Task: estimate the r²SCAN+rVV10 result for rock salt-type AlN:Zn,Ge (25% Zn, 25% Ge, relative to all cations) (zero pressure, one Al24Zn12Ge12N48 SQS).
Answer: ECN of Al 5.9, mean bond length of aluminum atoms 2.042 Å, ECN of Ge 5.8, mean bond length of germanium atoms 2.013 Å, ECN of Zn 5.9 and mean bond length of zinc atoms 2.153 Å

Q: What does r²SCAN+rVV10 give for layered hexagonal (held flat) AlN with Y on 33.3% of the cation sites (clamped to the wurtzite phase's (0001) plane at +3% biaxial strain, one quasi-random Al32Y16N48 cell)?
A: The ECN of Al is 3.7, the mean bond length of aluminum atoms is 1.924 Å, the ECN of Y is 4.5, the mean bond length of yttrium atoms is 2.228 Å, the ECN of N is 3.4 and the mean bond length of nitrogen atoms is 1.977 Å.

Q: What does r²SCAN+rVV10 give for antipolar orthorhombic (Pbca) ZrO2 co-doped with 6.25 cat.% Al and 6.25 cat.% Ta (film constrained in plane to the (001) net of the polar phase, biaxially strained by 0%, own lowest-energy orientation, alloy modeled by one Zr28Al2Ta2O64 SQS)?
A: The ECN of Al is 5.4, the mean bond length of aluminum atoms is 1.977 Å, the ECN of Zr is 6.8, the mean bond length of zirconium atoms is 2.146 Å, the ECN of Ta is 6.7 and the mean bond length of tantalum atoms is 2.046 Å.

Q: What does r²SCAN+rVV10 give for zinc blende AlN with Sr on 4.17% of the cation sites and Ge on 4.17% of the cation sites (stress-free, one quasi-random Al44Sr2Ge2N48 cell)?
A: The ECN of Al is 4.0, the mean bond length of aluminum atoms is 1.896 Å, the ECN of Ge is 4.0, the mean bond length of germanium atoms is 1.884 Å, the ECN of Sr is 4.0 and the mean bond length of strontium atoms is 2.312 Å.

Task: estimate the r²SCAN+rVV10 result for rock salt AlN with In on 4.17% of the cation sites and Gd on 4.17% of the cation sites (stress-free, one quasi-random Al44In2Gd2N48 cell).
Answer: ECN of Al 5.8, mean bond length of aluminum atoms 2.038 Å, ECN of Gd 6.0, mean bond length of gadolinium atoms 2.253 Å, ECN of In 6.0 and mean bond length of indium atoms 2.189 Å

Q: What does r²SCAN+rVV10 give for rock salt-type Al0.75Sc0.25N:Mg,Zr (2.08% Mg, 2.08% Zr, relative to all cations) (zero pressure, one Al34Sc12ZrMgN48 SQS)?
A: The ECN of Al is 5.9, the mean bond length of aluminum atoms is 2.062 Å, the ECN of Sc is 5.9, the mean bond length of scandium atoms is 2.156 Å, the ECN of Mg is 5.8 and the mean bond length of magnesium atoms is 2.141 Å.